Calculated properties

* orthorhombic Ho2Ni3B6 (#65): r²SCAN number of electrons in occupied 5d states per Ho atom 2.1, occupied Ho 5d band center relative to the Fermi level -3.84 eV, number of electrons in occupied 3d states per Ni atom 8.7, occupied Ni 3d band center relative to the Fermi level -2.65 eV, number of electrons in occupied 2p states per B atom 2.6, occupied B 2p band center relative to the Fermi level -4.28 eV
* orthorhombic NiIn2 (#70): r²SCAN number of electrons in occupied 3d states per Ni atom 8.9, occupied Ni 3d band center relative to the Fermi level -1.89 eV, number of electrons in occupied 5s states per In atom 1.2, occupied In 5s band center relative to the Fermi level -5.50 eV, number of electrons in occupied 5p states per In atom 2.1, occupied In 5p band center relative to the Fermi level -3.85 eV